* ordered Zr$_{0.25}$Ti$_{0.75}$Si (Pm, #6), biaxial ε$_{∥}$ = +0.5%, (001) plane: DFT-PBE computed VBM–CBM gap 0.00 eV
* ordered Hf$_{0.25}$Zr$_{0.5}$Ti$_{0.25}$O$_{2}$ (I-42m, #121), biaxial ε$_{∥}$ = -3%, (110) plane: DFT-PBE computed VBM–CBM gap 3.41 eV
* Sr$_{2}$ZrSnO$_{6}$ (I4/m, #87), biaxial ε$_{∥}$ = +0.75%, (001) plane: HSE06@PBE computed VBM–CBM gap 5.95 eV
* La5Sn3 (P63/mcm): PBE+D3(BJ) computed VBM–CBM gap 0.00 eV